Calculated properties

[optB88-vdW//r2SCAN+rVV10] clean Ru(0001) surface, reaction Ru(tmm)(CO)3 → Ru(tmm)(CO)2* + CO* (Ru(tmm)(CO)3 = tricarbonyl(trimethylenemethane)ruthenium) at a full inhibitor layer of thiophene (bound by thiophene → C4H4S*; 2.5 per nm²), simulation cell cross-section 1.57 nm² (remark: not checked against measurements): reaction energy from the separated reactants to the adsorbed products = -1.50 eV
[HSE06-D3(BJ)//r2SCAN+rVV10] amorphous Al2O3 with 7.2 OH per 100 Å² of surface, reaction GeH4 → GeH3* + H*, simulation cell cross-section 1.11 nm² (remark: not checked against measurements; one patch of a glass that a learned potential made; the slab has a lower form): reaction energy from the separated reactants to the adsorbed products = 0.79 eV
[RPBE//rev-vdW-DF2] the reaction CH2OH* → HCHO* + H* on Mo/N-terminated β-Mo2N(001) (remark: not checked against measurements; the program warned about an electronic state): surface reaction energy ΔE, each adsorbate in its own cell = -0.62 eV
[r2SCAN+rVV10//rev-vdW-DF2] the reaction CH3C* + O* → CH2C* + OH* on Ir(111) (remark: not checked against measurements): surface reaction energy ΔE, each adsorbate in its own cell = 0.37 eV
[r2SCAN+rVV10] amorphous HfO2 with 6.7 OH per 100 Å² of surface, reaction [C5H7O2]* + Hf(OtBu)4 → OtBu* + [C5H7O2]Hf(OtBu)3* (Hf(OtBu)4 = tetrakis(tert-butoxo)hafnium) at a full inhibitor layer of acetylacetone (enol) (bound by Hacac + OH* → C5H7O2* + H2O; 3.3 per nm²), less one molecule per cell,, simulation cell cross-section 1.19 nm² (remark: not checked against measurements; one patch of a glass that a learned potential made): reaction energy from the separated reactants to the adsorbed products = 0.11 eV
[RPBE//rev-vdW-DF2] SiCl2CH3* → SiClCH3* + Cl* step on the Ni-terminated δ-Ni2Si(100) slab (axes b < a < c) (remark: not checked against measurements): surface reaction energy ΔE, each adsorbate in its own cell = -0.06 eV
[r2SCAN+rVV10] hydroxylated monoclinic ZrO2(001), with 7.5 bridging OH per nm², etch step *Zr + *OH + HF(g) → *Zr-F + H2O(g) (HF turning OH into H2O), 1.07 nm² cell (remark: not checked against measurements; other bonds change too): reaction energy ΔE = E(separated products) − E(separated reactants), best site found = -0.50 eV
[rev-vdW-DF2] elementary step SiH3OCH3* + * → SiH2OCH3* + H* on NbSi2(10-12) with Si termination (remark: not checked against measurements; the surface itself rearranges): surface reaction energy ΔE, each adsorbate in its own cell = -0.60 eV
[RPBE//r2SCAN+rVV10] otherwise bare Si0.5Ge0.5(001)-2×1 surface, biaxially strained by −2.0% to match the in-plane lattice of Si, reaction H* + H* → H2(g) (recombinative desorption) at the two atoms of one dimer (Si-H and Ge-H), periodic surface cell, 2.36 nm² (remark: not checked against measurements; one random arrangement of the alloy; other bonds change too; the reference surface relaxed to a lower form; the surface rearranged as it relaxed): energy change of reaction, final state = separated products = 1.16 eV, energy change of reaction up to the adsorbed products = 1.19 eV, desorption energy E_des (gaseous product) = -0.03 eV
[rev-vdW-DF2] SiBr3CH3(ads) → SiBr2CH3(ads) + Br(ads) on TiSi(210) (Si termination, b < c < a setting) (remark: not checked against measurements): surface reaction energy ΔE, each adsorbate in its own cell = -1.66 eV
[rev-vdW-DF2] reaction CH3C* → CH3* + C* on Si-terminated HfSi(210) (axes b < c < a) (remark: not checked against measurements; the surface itself rearranges): surface reaction energy ΔE, each adsorbate in its own cell = 1.14 eV
[r2SCAN+rVV10] dried amorphous SiO2, with strained, exposed Si and 1.4 free OH per nm², reaction SiHCl3 → SiCl3* + H*, 1.45 nm² cell (remark: not checked against measurements; one patch of a glass that a learned potential made; the slab has a lower form): reaction energy from the separated reactants to the adsorbed products = -1.65 eV
[rev-vdW-DF2] bond scission in Ta(CH3)(NH2)Cl2* to give Ta(NH2)Cl2* and CH3* on the N-terminated ε-TaN(10-11) slab (remark: this method puts whole depositions too far uphill): surface reaction energy ΔE, each adsorbate in its own cell = -0.39 eV
[optB88-vdW//rev-vdW-DF2] the reaction CH3NH* → CH3N* + H* on Al/Co-terminated CoAl(110) (remark: not checked against measurements): surface reaction energy ΔE, each adsorbate in its own cell = -0.74 eV
[rev-vdW-DF2] the reaction CNH* → CN* + H* on Si/Ti-terminated C54-TiSi2(131) (axes a < b < c) (remark: not checked against measurements): surface reaction energy ΔE, each adsorbate in its own cell = 0.02 eV
[rev-vdW-DF2//r2SCAN+rVV10] hydrogen-passivated silicon (111) surface outside the reaction site, reaction SnH4(g) → SnH3* + H* (dissociative adsorption) at two neighbouring top atoms (bare Si and bare Si), periodic surface cell, 1.15 nm² (remark: not checked against measurements): E(product) − E(separated reactants) = -2.81 eV
[optB88-vdW//rev-vdW-DF2] elementary step CH3CH* + O* → CH2CH* + OH* on Mo(111) (remark: not checked against measurements): surface reaction energy ΔE, each adsorbate in its own cell = 0.21 eV
[ωB97M-V//r2SCAN+rVV10] five-coordinate site of GaF3(01-12), ligand transfer F* + BCl3 → Cl* + BFCl2, which hands Cl to a top Ga atom (originally bonded to 5 F), 2.01 nm^2 surface supercell (remark: not checked against measurements; the ligand ends on another atom): reaction energy from the separated reactants to the separated products = -0.87 eV, desorption energy of the product molecule = 0.20 eV
[optB88-vdW//rev-vdW-DF2] elementary step CH3Cl* + * → CH3* + Cl* on NiSi2(111) with Si termination (remark: not checked against measurements): surface reaction energy ΔE, each adsorbate in its own cell = -2.15 eV
[rev-vdW-DF2] cyclo[CH(SiH2)CHCHCHCH](ads) → C5H5(ads) + SiH2(ads) over Si-terminated Mo3Si (110) (remark: not checked against measurements): surface reaction energy ΔE, each adsorbate in its own cell = -0.04 eV
[RPBE//rev-vdW-DF2] the reaction Al(CH3)(Cp)* → Al(Cp)* + CH3* on Al/Rh-terminated RhAl(110) (remark: this method puts whole depositions too far uphill): surface reaction energy ΔE, each adsorbate in its own cell = -0.23 eV
[r2SCAN+rVV10//rev-vdW-DF2] the reaction O2* → 2 O* on Rh(111) precovered with 1.9 (Cp) per nm², 1.57 nm² cell (remark: not checked against measurements; the slab's lower magnetic state isn't used): surface reaction energy ΔE, each adsorbate in its own cell = -2.72 eV
[optB88-vdW//rev-vdW-DF2] elementary step CHC* + O* → C2* + OH* on W(110) (remark: not checked against measurements): surface reaction energy ΔE, each adsorbate in its own cell = 1.14 eV
[RPBE//rev-vdW-DF2] CH3NCH2(a) → CH3N(a) + CH2(a) at the Si-terminated CoSi2(111) surface (remark: not checked against measurements): surface reaction energy ΔE, each adsorbate in its own cell = 0.16 eV
[RPBE//rev-vdW-DF2] decomposition of adsorbed C2H6 to 2 CH3* on tetragonal MoSi2(112) terminated by Si (remark: not checked against measurements): surface reaction energy ΔE, each adsorbate in its own cell = -1.16 eV
[r2SCAN+rVV10//rev-vdW-DF2] CH2NC* → CHNC* + H* on Co(0001) (remark: not checked against measurements): surface reaction energy ΔE, each adsorbate in its own cell = -0.02 eV
[optB88-vdW//rev-vdW-DF2] reaction Ti(C2H5)CpCl2* → Ti(C2H4)CpCl2* + H* on Al-terminated γ-TiAl(110) (remark: this method puts whole depositions too far uphill): surface reaction energy ΔE, each adsorbate in its own cell = 0.18 eV
[r2SCAN+rVV10] a-Si3N4 with an areal density of 4.3 per nm² for NH2 and 4.3 per nm² for NH, reaction N-H* + HfCl4 → N-HfCl3* + HCl at a full inhibitor layer of acetylacetone (enol) (bound by Hacac + NH2* → C5H7O2* + NH3; 3.4 per nm²), simulation cell cross-section 1.16 nm² (remark: not checked against measurements; its edge-sharing tetrahedra may be unusually reactive; one patch of a glass that a learned potential made; the slab has a lower form): reaction energy from the separated reactants to the separated products = 1.13 eV
[rev-vdW-DF2] the reaction cyclo[C(CC)CCHCHCH]* → CCHCHCHCCC* on Al/Ni-terminated NiAl(110) (remark: not checked against measurements): surface reaction energy ΔE, each adsorbate in its own cell = 0.63 eV
[rev-vdW-DF2//r2SCAN+rVV10] amorphous WO3 with 4.1 OH per nm² (a model of tungsten's native oxide), reaction MoO2Br2 → MoO2Br* + Br*, 1.46 nm² cell (remark: not checked against measurements; a structure isn't fully relaxed; one patch of a glass that a learned potential made): reaction energy from the separated reactants to the adsorbed products = -0.40 eV
[RPBE//rev-vdW-DF2] bond scission in adsorbed CH3CH2CH2CH yielding CH3CH2CH2C* + H* on the Ni/Si termination of NiSi(010) (Miller indices for b < a < c) (remark: not checked against measurements): surface reaction energy ΔE, each adsorbate in its own cell = 0.32 eV
[PBE0-D3(BJ) on r2SCAN+rVV10 geometries] HfAl2O5 (amorphous), reaction Hf-O + HF → Hf-F + H-O of one molecule with one Hf-O bond, one reaction site selected for a low transition state, bond length 2.12 Å, 6 O on the attacked Hf, 2 Al and 1 Hf on the leaving O, angles to that bond at O of 100° and 106° (remark: the same calculation in r2SCAN+rVV10 missed its lab check on reaction energies; a learned potential made the glass; the search is unsure in glasses with a metal; the molecule falls apart with no barrier; the attacked bond doesn't fully break): reaction energy ΔE referenced to the isolated molecule and the bare glass, negative if favorable = -0.52 eV